Computed values

C (Fd$\bar{3}$m, no. 227), tin–magnesium complex (SnC–MgC), charge -1, spin 1/2, about C1 symmetry, nucleus: C with 4 C at 1.51 to 1.55 Å, 2.26 Å from the atom with the most spin
functional: HSE06
isotropic ¹³C hyperfine coupling a: 30.8 MHz
axial ¹³C hyperfine coupling b (A∥ = a + 2b): 1.93 MHz
net spin on the atom (in its Voronoi cell): 0.021 electrons
net s spin on the atom (in its PAW sphere): 0.004 electrons
net p spin on the atom (in its PAW sphere): 0.008 electrons

hydroxylated monoclinic ZrO$_{2}$(001), with 7.5 bridging OH per nm², after replacing 3.7 OH per nm² by Cl, 1.07 nm² surface cell
functional: HSE06//r2SCAN+rVV10
shift of the vacuum level from the unmodified surface (against the potential deep in the slab): 0.83 eV

CH$_{2}$C(O)CHC on Al-terminated Ni$_{2}$Al$_{3}$(10$\bar{1}$1)
functional: optB88-vdW//rev-vdW-DF2
remark: the same calculation in rev-vdW-DF2 missed its lab check
formation energy (against CH4(g), H2O(g) and H2(g)): 2.42 eV

C vacancy with added 3 H near the interface of SiO2 on the polar faces of 4H-SiC, interface 1 (SiO$_{2}$ on the silicon face, (0001), of 4H-SiC), 3.8 Å into the 4H-SiC
functional: r2SCAN
remark: one site in one model; not checked against measurements
binding energy (positive if bound) relative to 3 free H atoms (charge +2 before and after): 5.29 eV
binding energy (positive if bound) relative to 3 free H atoms (charge +1 before and after): 7.77 eV
binding energy (positive if bound) relative to 3 free H atoms (charge 0 before and after): 7.50 eV
binding energy (positive if bound) relative to 3 free H atoms (charge -1 before and after): 7.45 eV
binding energy (positive if bound) relative to 3 free H atoms (Fermi level at the VBM of 4H-SiC): 6.80 eV
binding energy (positive if bound) relative to 3 free H atoms (Fermi level at mid-gap of 4H-SiC): 7.77 eV